Computed values

formula, space group, measured, theory, remark, result
Er₄GeTe₃, "Cmmm, No. 65", -, r²SCAN, 4f moments left out, magnetization M 0.00 μ_B/atom
TaMo₂B₂, "P4/mbm, No. 127", -, r²SCAN, -, spin polarization P of the electric current (P < 0 for minority spin) 0.00 %; minimum plasma frequency over all directions 4.55 eV; largest plasma energy ħω_p along any direction 5.27 eV; resistivity scaling figure of merit ρ0 × λ 10.4 10⁻¹⁶ Ω m²; ρλ along the best axis 10.3 10⁻¹⁶ Ω m²; (ρλ)_max (worst axis) 10.7 10⁻¹⁶ Ω m²
europium thioaluminate, "Fddd, No. 70", -, r²SCAN, -, cell volume per atom 22.9 Å^3/atom
(411) Pd₈Ge surface, "I4/mmm, No. 139", -, r²SCAN+rVV10, -, surface formation energy 1.86 J/m2
rock-salt lead polonide, -, density 9.6 g/cm³ (halite), r²SCAN, -, theoretical density 9.33 g/cc; decomposition energy (negative if stable) -159 meV atom⁻¹; cohesive energy 2.85 eV atom⁻¹
Pd₃B, "Pnma, No. 62", -, r²SCAN, -, magnetization M 0.00 μ_B/atom
CdPt₃O₆, "Cmmm, No. 65", -, HSE, -, high-frequency relative permittivity 7.86; min. optical phonon freq. (Γ point) 103 cm-1; wavenumber of the highest vibrational mode at the Brillouin zone center with TO–LO splitting 740 cm-1
LaNi2Si2, I4/mmm, -, r²SCAN, -, cell volume per atom 16.2 Å^3/atom
In5GeSb3Te, P1, -, r²SCAN+rVV10, -, "aa component of the lattice thermal conductivity tensor at 300 K (BTE with r2SCAN force constants) 5.62 W/mK; lattice thermal cond. κ_latt ∥ b (T = 300 K, r2SCAN, Boltzmann eq.) 5.95 W/mK; r2SCAN BTE lattice thermal conductivity along c at 300 K 5.73 W/mK; Λ50 at 300 K (phonon BTE, r2SCAN) 179.1 nm; average LTC at 300 K excluding isotope scattering, from r2SCAN Boltzmann transport calculations 5.81 W/mK; four-phonon contribution to the total scattering rate of heat-carrying phonons at 300 K (BTE, r2SCAN) 17.2 %"
(010) Ca₂Zn₇Ga surface, "Amm2, No. 38", -, r²SCAN, -, E_vac − EF 3.97 eV
Tl2Nb3Cl9, C2/m, -, r²SCAN+rVV10, -, cell volume per atom 25.0 Å^3/atom
AgZn₂InS₄, "I-4, No. 82", Ag0.5In0.5ZnS2 (alloy): optical gap 1.95 eV (solid solution of ZnS and AgInS2), DD-r²SCANH with spin-orbit coupling, -, computed band gap 2.50 eV